First-principles data

According to r2SCAN, initial state alone, BeIn2O4 [Pnma] (element: In) has a mean initial-state In 3d5/2 core-level binding energy of 440.89 eV and an initial-state ΔEB of In 3d5/2 (max − min over sites) of 0.26 eV.